DFT results

r2SCAN+rVV10 gives PtNaCl<sub>5</sub> [#15] a formation energy relative to the convex hull of 59 meV/atom, an E<sub>coh</sub> of 3.03 eV atom⁻¹, a crystal density of 4.03 g/cm³ and a ΔE<sub>f</sub> with SOC of -1.067 eV atom⁻¹.

r2SCAN gives Cu<sub>3</sub>Ni [#65] a shear modulus of 65.7 GPa, an elastic modulus (E) of 176 GPa, a Poisson's ratio of 0.34, a crystal density of 9.31 g/cm³, a bulk modulus of 181 GPa and a universal elastic anisotropy index of 1.9.